Simulation summary

MGGAC predicts that K5H4F (Immm) (remark: doubtful) has a hole effective mass (harmonic mean over directions) of 2.000 m_e.

rVV10 gives a 2D form of PdP2S6 (C2) (number of layers: 3) a hole effective mass (harmonic mean over directions) of 0.752 m_e.

DFT-r2SCAN predicts that MgZrNi2Bi2 (I-42d) (remark: doubtful: the gap is so narrow that the bands may be inverted) has a hole effective mass (harmonic mean over directions) of 0.216 m_e.

r2SCAN+SOC predicts that Sc2In3GaN6 (C2/m) (remark: doubtful) has a hole effective mass (harmonic mean over directions) of 0.477 m_e.

TASK predicts that LuSbO4 (P4/nbm) has a hole effective mass (harmonic mean over directions) of 2.245 m_e.

DFT-r2SCAN gives Zn3CdHgSeTe4 (Pm) a hole effective mass (harmonic mean over directions) of 0.173 m_e.

DFT-HSE06 gives Al3Ga2N3As2 (C2) (remark: doubtful) a hole effective mass (harmonic mean over directions) of 2.122 m_e.

SG4 predicts that MgZrSe2 (P63/mmc) (remark: doubtful: the gap is so narrow that the bands may be inverted) has a hole effective mass (harmonic mean over directions) of 0.363 m_e.

MS-B86bl predicts that a 2D form of W2S2SeTe (Cm) (number of layers: 2) has a hole effective mass (harmonic mean over directions) of 2.290 m_e.

r2SCAN+D3(BJ)-ATM predicts that Y3ScAl4O12 (Pm) has a hole effective mass (harmonic mean over directions) of 1.132 m_e and an excess enthalpy over a mechanical mixture of Pnma ScAlO3 and Pnma YAlO3 of 13.35 meV per atom.

DFT-r2SCAN gives K2Li4LuScSb4 (C2/m) a hole effective mass (harmonic mean over directions) of 0.398 m_e.

DFT (LDA) predicts that NbV3O10 (Pm) has a hole effective mass (harmonic mean over directions) of 2.801 m_e.